DFT results

compound & space group & theory & magnetic moment [μB per atom] \\
\hline
TiCrFeAl & F-43m & r²SCAN & 0.75 \\
CsNiPaTe$_3$ & P2$_1$/m, No. 11 & r2SCAN+rVV10 & 0.01 \\
Cu$_3$F$_6$Na & Cmmm, No. 65 & r2SCAN+U & 0.20 \\
F$_{12}$IrK$_6$ & R$\bar{3}$, No. 148 & r²SCAN & 0.16 \\
Na3Cr2VTe6 & C2/m & r2SCAN+rVV10 & 0.67 \\
Ba$_3$Co$_3$Cu$_5$O$_{24}$Sr$_5$ & P1, No. 1 & r2SCAN+U & 0.00 \\
CaFe$_5$O$_{15}$Sr$_4$ & P4/m, No. 83 & r2SCAN+U & 0.80 \\
Fe4O3F5 & Pc & r2SCAN+U & 0.00 \\
CeIn$_5$Pd & P4/mmm, No. 123 & r²SCAN & 0.00 \\
Cs$_2$PtS$_4$V & Fddd, No. 70 & r2SCAN+rVV10 & 0.00 \\
Pt$_6$RhSn & P4/mmm, No. 123 & r²SCAN & 0.00 \\
CaIn$_3$La$_5$ & P$\bar{6}$2m, No. 189 & r²SCAN & 0.22 \\